Calculated properties

r2SCAN meta-GGA gives a Ga atom (neighbours O at 1.86, 1.92, 1.95, 1.99 and 2.02 Å; nearest metal Ga at 2.83 Å; 2.03 Å from the defect) at an O vacancy (charge +1; the missing O was bonded to 3 Ga; nearest metals Ga at 1.7 Å, Ga at 2.0 Å, Ga at 2.1 Å, Ga at 2.8 Å and Ga at 3.4 Å) in amorphous multicomponent oxide with In, Ga and Zn cations in a mole ratio of 1:4:1 (remark: not checked against measurements; a learned potential made the glass; this method's Ga and In couplings were 30 to 70% too small in two measured radicals; the isotropic part lacks core polarization; this form is never the stable one in HSE06) a ⁶⁹Ga Fermi-contact hyperfine constant of 84.0 MHz, a smallest-magnitude principal component of the ⁶⁹Ga HFC tensor of 76.0 MHz, a principal ⁶⁹Ga hyperfine coupling constant of intermediate magnitude of 76.0 MHz and a principal ⁶⁹Ga hyperfine coupling constant of largest magnitude of 101 MHz.
r2SCAN meta-GGA predicts that a Ga atom (neighbours O at 1.82, 1.85 and 1.87 Å; nearest metal Zn at 2.88 Å; 1.65 Å from the defect) with the most spin in its sphere at an O vacancy (charge +1; the missing O was bonded to 1 In and 2 Ga; nearest metals Ga at 1.7 Å, In at 2.2 Å, Ga at 2.5 Å, Zn at 3.0 Å and Ga at 3.5 Å) in InGaZnO$_4$ (amorphous, low density, 5.53 g/cm³) (remark: not checked against measurements; a learned potential made the glass; it may ionize in a larger cell; this method's Ga and In couplings were 30 to 70% too small in two measured radicals; the isotropic part lacks core polarization; this form is never the stable one in HSE06) has a ⁶⁹Ga Fermi-contact hyperfine constant of 1802 MHz, a smallest-magnitude principal component of the ⁶⁹Ga HFC tensor of 1738 MHz, a principal ⁶⁹Ga hyperfine coupling constant of intermediate magnitude of 1740 MHz and a principal ⁶⁹Ga hyperfine coupling constant of largest magnitude of 1928 MHz.
r2SCAN meta-GGA predicts that a Ga atom (neighbours O at 1.83, 1.84 and 1.92 Å; nearest metal Ga at 2.95 Å; 1.56 Å from the defect) with the most spin in its sphere at an O vacancy (charge +1; the missing O was bonded to 2 Ga and 1 Zn; nearest metals Ga at 1.5 Å, Ga at 1.6 Å, Zn at 3.0 Å, Zn at 3.1 Å and Zn at 3.5 Å) in amorphous multicomponent oxide with In, Ga and Zn cations in a mole ratio of 1:3:6 (remark: not checked against measurements; a learned potential made the glass; this method's Ga and In couplings were 30 to 70% too small in two measured radicals; the isotropic part lacks core polarization; this form is never the stable one in HSE06) has a ⁶⁹Ga Fermi-contact hyperfine constant of 1475 MHz, a smallest-magnitude principal component of the ⁶⁹Ga HFC tensor of 1418 MHz, a principal ⁶⁹Ga hyperfine coupling constant of intermediate magnitude of 1420 MHz and a principal ⁶⁹Ga hyperfine coupling constant of largest magnitude of 1587 MHz.
r2SCAN meta-GGA predicts that a Ga atom (neighbours O at 1.91, 1.92, 2.00 and 2.02 Å; nearest metal Ga at 2.87 Å; 1.79 Å from the defect) with the most spin in its sphere at an O vacancy (charge +1; the missing O was bonded to 2 Ga and 1 Zn; nearest metals Ga at 1.8 Å, Ga at 2.1 Å, Zn at 2.4 Å, Ga at 2.8 Å and Ga at 3.2 Å) in amorphous gallium zinc oxide with an atomic Ga:Zn ratio of 5:1 (remark: not checked against measurements; a learned potential made the glass; this method's Ga and In couplings were 30 to 70% too small in two measured radicals; the isotropic part lacks core polarization; this form is never the stable one in HSE06) has a ⁶⁹Ga Fermi-contact hyperfine constant of 2477 MHz, a smallest-magnitude principal component of the ⁶⁹Ga HFC tensor of 2433 MHz, a principal ⁶⁹Ga hyperfine coupling constant of intermediate magnitude of 2435 MHz and a principal ⁶⁹Ga hyperfine coupling constant of largest magnitude of 2563 MHz.
HSE06 on r2SCAN geometries predicts that a Ga atom (neighbours O at 1.83, 1.84, 1.89 and 1.92 Å; nearest metal Ga at 2.73 Å; 2.02 Å from the defect) at an O vacancy (charge +1; the missing O was bonded to 1 In and 2 Ga; nearest metals In at 1.7 Å, Ga at 2.0 Å, Ga at 2.0 Å, Ga at 3.6 Å and Ga at 3.8 Å) in amorphous multicomponent oxide with In, Ga and Zn cations in a mole ratio of 1:2:1 (remark: not checked against measurements; a learned potential made the glass; this method's Ga and In couplings were 30 to 70% too small in two measured radicals; the isotropic part lacks core polarization; this form is never the stable one in HSE06) has a ⁶⁹Ga Fermi-contact hyperfine constant of 50.7 MHz, a smallest-magnitude principal component of the ⁶⁹Ga HFC tensor of 42.2 MHz, a principal ⁶⁹Ga hyperfine coupling constant of intermediate magnitude of 44.6 MHz and a principal ⁶⁹Ga hyperfine coupling constant of largest magnitude of 65.3 MHz.
HSE06 on r2SCAN geometries predicts that a Ga atom (neighbours O at 1.92, 1.94, 1.94 and 2.03 Å; nearest metal Zn at 2.80 Å; 1.77 Å from the defect) with the most spin in its sphere at an O vacancy (charge +1; the missing O was bonded to 1 In, 1 Ga and 2 Zn; nearest metals Ga at 1.8 Å, Zn at 2.2 Å, In at 2.5 Å, Zn at 2.6 Å and Zn at 3.2 Å) in amorphous multicomponent oxide with In, Ga and Zn cations in a mole ratio of 1:1:4 (remark: not checked against measurements; a learned potential made the glass; this method's Ga and In couplings were 30 to 70% too small in two measured radicals; the isotropic part lacks core polarization; this form is never the stable one in HSE06) has a ⁶⁹Ga Fermi-contact hyperfine constant of 1709 MHz, a smallest-magnitude principal component of the ⁶⁹Ga HFC tensor of 1656 MHz, a principal ⁶⁹Ga hyperfine coupling constant of intermediate magnitude of 1658 MHz and a principal ⁶⁹Ga hyperfine coupling constant of largest magnitude of 1812 MHz.
r2SCAN meta-GGA gives a Ga atom (neighbours O at 1.84, 1.86, 1.94 and 1.96 Å; nearest metal In at 2.99 Å; 2.01 Å from the defect) at an O vacancy (charge +1; the missing O was bonded to 1 In and 2 Ga; nearest metals Ga at 1.8 Å, Ga at 2.0 Å, In at 2.3 Å, Ga at 3.4 Å and Zn at 3.6 Å) in amorphous multicomponent oxide with In, Ga and Zn cations in a mole ratio of 2:3:1 (remark: not checked against measurements; a learned potential made the glass; this method's Ga and In couplings were 30 to 70% too small in two measured radicals; the isotropic part lacks core polarization; this form is never the stable one in HSE06) a ⁶⁹Ga Fermi-contact hyperfine constant of 200 MHz, a smallest-magnitude principal component of the ⁶⁹Ga HFC tensor of 184 MHz, a principal ⁶⁹Ga hyperfine coupling constant of intermediate magnitude of 188 MHz and a principal ⁶⁹Ga hyperfine coupling constant of largest magnitude of 227 MHz.
LAK on r2SCAN geometries predicts that a Ga atom (neighbours O at 1.82, 1.85, 1.86 and 1.92 Å; nearest metal In at 3.01 Å; 4.53 Å from the defect) at an O vacancy (charge +1; the missing O was bonded to 2 In, 1 Ga and 1 Zn; nearest metals In at 2.0 Å, In at 2.0 Å, Ga at 2.2 Å, Zn at 2.5 Å and Zn at 3.6 Å) in amorphous multicomponent oxide with In, Ga and Zn cations in a mole ratio of 1:3:2 (remark: not checked against measurements; a learned potential made the glass; the isotropic part lacks core polarization; this form is never the stable one in HSE06) has a ⁶⁹Ga Fermi-contact hyperfine constant of 147 MHz, a smallest-magnitude principal component of the ⁶⁹Ga HFC tensor of 140 MHz, a principal ⁶⁹Ga hyperfine coupling constant of intermediate magnitude of 141 MHz and a principal ⁶⁹Ga hyperfine coupling constant of largest magnitude of 160 MHz.
LAK on r2SCAN geometries predicts that a Ga atom (neighbours O at 1.85, 1.89 and 1.90 Å; H at 1.66 Å; nearest metal Ga at 2.75 Å; 1.66 Å from the defect) at an O vacancy holding one H (charge 0; as H on metal; the missing O was bonded to 3 Ga; nearest metals Ga at 1.8 Å, Ga at 1.9 Å, Ga at 2.2 Å, Ga at 3.3 Å and In at 3.9 Å) in amorphous indium gallium oxide with an atomic In:Ga ratio of 1:5 (remark: not checked against measurements; a learned potential made the glass; the structure isn't a minimum in HSE06; the isotropic part lacks core polarization; this form is never the stable one in HSE06) has a ⁶⁹Ga Fermi-contact hyperfine constant of 197 MHz, a smallest-magnitude principal component of the ⁶⁹Ga HFC tensor of 180 MHz, a principal ⁶⁹Ga hyperfine coupling constant of intermediate magnitude of 181 MHz and a principal ⁶⁹Ga hyperfine coupling constant of largest magnitude of 231 MHz.
HSE06 on r2SCAN geometries gives a Ga atom (neighbours O at 1.83, 1.85 and 1.94 Å; nearest metal Ga at 3.06 Å; 1.91 Å from the defect) with the most spin in its sphere at an O vacancy (charge +1; the missing O was bonded to 3 Ga; nearest metals Ga at 1.9 Å, Ga at 2.2 Å, Ga at 2.6 Å, Ga at 2.7 Å and Ga at 2.9 Å) in Ga$_2$O$_3$ in the amorphous state (remark: not checked against measurements; a learned potential made the glass; this method's Ga and In couplings were 30 to 70% too small in two measured radicals; the isotropic part lacks core polarization; this form is never the stable one in HSE06) a ⁶⁹Ga Fermi-contact hyperfine constant of 2999 MHz, a smallest-magnitude principal component of the ⁶⁹Ga HFC tensor of 2926 MHz, a principal ⁶⁹Ga hyperfine coupling constant of intermediate magnitude of 2928 MHz and a principal ⁶⁹Ga hyperfine coupling constant of largest magnitude of 3142 MHz.
LAK on r2SCAN geometries predicts that a Ga atom (neighbours O at 1.85, 1.87 and 1.89 Å; nearest metal Zn at 2.89 Å; 1.78 Å from the defect) with the most spin in its sphere at an O vacancy holding one H (charge 0; as H on metal; the missing O was bonded to 3 In and 1 Ga; nearest metals Zn at 1.7 Å, Ga at 1.8 Å, In at 2.5 Å, Zn at 2.9 Å and Zn at 3.5 Å) in amorphous multicomponent oxide with In, Ga and Zn cations in a mole ratio of 3:1:2 (remark: not checked against measurements; a learned potential made the glass; the isotropic part lacks core polarization; this form is never the stable one in HSE06) has a ⁶⁹Ga Fermi-contact hyperfine constant of 1592 MHz, a smallest-magnitude principal component of the ⁶⁹Ga HFC tensor of 1525 MHz, a principal ⁶⁹Ga hyperfine coupling constant of intermediate magnitude of 1527 MHz and a principal ⁶⁹Ga hyperfine coupling constant of largest magnitude of 1726 MHz.
r2SCAN meta-GGA predicts that a Ga atom (neighbours O at 1.83, 1.84 and 1.84 Å; nearest metal Ga at 2.92 Å; 1.72 Å from the defect) with the most spin in its sphere at an O vacancy (charge +1; the missing O was bonded to 1 In and 2 Ga; nearest metals Ga at 1.7 Å, Ga at 2.2 Å, In at 2.2 Å, In at 3.2 Å and Ga at 3.2 Å) in amorphous indium gallium oxide with an atomic In:Ga ratio of 3:1 (remark: not checked against measurements; a learned potential made the glass; this method's Ga and In couplings were 30 to 70% too small in two measured radicals; the isotropic part lacks core polarization; this form is never the stable one in HSE06) has a ⁶⁹Ga Fermi-contact hyperfine constant of 1605 MHz, a smallest-magnitude principal component of the ⁶⁹Ga HFC tensor of 1535 MHz, a principal ⁶⁹Ga hyperfine coupling constant of intermediate magnitude of 1536 MHz and a principal ⁶⁹Ga hyperfine coupling constant of largest magnitude of 1742 MHz.
LAK on r2SCAN geometries gives a Ga atom (neighbours O at 1.81, 1.85 and 1.85 Å; nearest metal Ga at 3.06 Å; 1.88 Å from the defect) with the most spin in its sphere at an O vacancy (charge +1; the missing O was bonded to 2 Ga and 1 Zn; nearest metals Ga at 1.9 Å, Zn at 2.6 Å, Ga at 2.9 Å, Zn at 3.1 Å and Zn at 3.2 Å) in amorphous multicomponent oxide with In, Ga and Zn cations in a mole ratio of 1:1:2 (remark: not checked against measurements; a learned potential made the glass; the isotropic part lacks core polarization; this form is never the stable one in HSE06) a ⁶⁹Ga Fermi-contact hyperfine constant of 2077 MHz, a smallest-magnitude principal component of the ⁶⁹Ga HFC tensor of 2002 MHz, a principal ⁶⁹Ga hyperfine coupling constant of intermediate magnitude of 2003 MHz and a principal ⁶⁹Ga hyperfine coupling constant of largest magnitude of 2227 MHz.
r2SCAN meta-GGA predicts that a Ga atom (neighbours O at 1.82, 1.88, 1.90 and 1.93 Å; H at 2.04 Å; nearest metal Ga at 2.87 Å; 2.04 Å from the defect) at interstitial H (charge 0; as H on metal; nearest metals Ga at 2.0 Å, Ga at 2.7 Å, Ga at 2.8 Å, Ga at 3.0 Å and Ga at 3.1 Å) in amorphous indium gallium oxide with an atomic In:Ga ratio of 1:2 (remark: a learned potential made the glass; this method's Ga and In couplings were 30 to 70% too small in two measured radicals; the isotropic part lacks core polarization; this form is never the stable one in HSE06) has a ⁶⁹Ga Fermi-contact hyperfine constant of -124 MHz, a smallest-magnitude principal component of the ⁶⁹Ga HFC tensor of -97.0 MHz, a principal ⁶⁹Ga hyperfine coupling constant of intermediate magnitude of -136 MHz and a principal ⁶⁹Ga hyperfine coupling constant of largest magnitude of -138 MHz.
r2SCAN meta-GGA gives a Ga atom (neighbours O at 1.84, 1.85 and 1.97 Å; nearest metal Zn at 2.80 Å; 2.26 Å from the defect) with the most spin in its sphere at an O vacancy (charge +1; the missing O was bonded to 2 Ga and 2 Zn; nearest metals Ga at 2.2 Å, Ga at 2.3 Å, Zn at 2.4 Å, Zn at 2.6 Å and Ga at 3.5 Å) in amorphous gallium zinc oxide with an atomic Ga:Zn ratio of 2:1 (remark: not checked against measurements; a learned potential made the glass; this method's Ga and In couplings were 30 to 70% too small in two measured radicals; the isotropic part lacks core polarization; this form is never the stable one in HSE06) a ⁶⁹Ga Fermi-contact hyperfine constant of 2164 MHz, a smallest-magnitude principal component of the ⁶⁹Ga HFC tensor of 2094 MHz, a principal ⁶⁹Ga hyperfine coupling constant of intermediate magnitude of 2099 MHz and a principal ⁶⁹Ga hyperfine coupling constant of largest magnitude of 2299 MHz.
HSE06 on r2SCAN geometries gives a Ga atom (neighbours O at 1.82, 1.86 and 1.99 Å; nearest metal Zn at 3.02 Å; 1.7 Å from the defect) with the most spin in its sphere at an O vacancy (charge +1; the missing O was bonded to 1 Ga and 2 Zn; nearest metals Ga at 1.7 Å, Zn at 2.0 Å, Zn at 2.3 Å, Ga at 3.2 Å and Ga at 3.5 Å) in amorphous gallium zinc oxide with an atomic Ga:Zn ratio of 1:2 (remark: not checked against measurements; a learned potential made the glass; this method's Ga and In couplings were 30 to 70% too small in two measured radicals; the isotropic part lacks core polarization; this form is never the stable one in HSE06) a ⁶⁹Ga Fermi-contact hyperfine constant of 1862 MHz, a smallest-magnitude principal component of the ⁶⁹Ga HFC tensor of 1798 MHz, a principal ⁶⁹Ga hyperfine coupling constant of intermediate magnitude of 1801 MHz and a principal ⁶⁹Ga hyperfine coupling constant of largest magnitude of 1987 MHz.
LAK on r2SCAN geometries gives a Ga atom (neighbours O at 1.83, 1.83, 1.85 and 1.87 Å; nearest metal Ga at 2.77 Å; 4.59 Å from the defect) at an O vacancy (charge +1; the missing O was bonded to 2 Ga and 1 Zn; nearest metals Ga at 1.8 Å, Zn at 2.0 Å, Ga at 2.7 Å, Ga at 3.5 Å and Ga at 3.6 Å) in amorphous Ga-Zn oxide (Ga:Zn = 1:1) (remark: not checked against measurements; a learned potential made the glass; the isotropic part lacks core polarization; this form is never the stable one in HSE06) a ⁶⁹Ga Fermi-contact hyperfine constant of 16.7 MHz, a smallest-magnitude principal component of the ⁶⁹Ga HFC tensor of 15.3 MHz, a principal ⁶⁹Ga hyperfine coupling constant of intermediate magnitude of 15.8 MHz and a principal ⁶⁹Ga hyperfine coupling constant of largest magnitude of 18.9 MHz.